DFT results

InGaZnO4 (amorphous, low density, 5.24 g/cm³), Zn atom (bonded to 4 O; 2.53 Å from the defect) at interstitial H (charge +1; as a hydroxyl; nearest metals Ga at 2.4 Å, Zn at 2.5 Å, Ga at 2.7 Å, Ga at 3.4 Å and Zn at 3.5 Å) | DFT-r2SCAN (remark: not checked against measurements; a learned potential made the glass; without the cell's charged background, about 0.2 eV higher per unit of positive charge; with the core hole its sign may differ) | Zn 1s binding energy shift in the initial-state approximation, relative to the Zn mean in the pristine film: 0.21 eV | change in the atom's initial-state Zn 1s binding energy on introducing the defect: 0.01 eV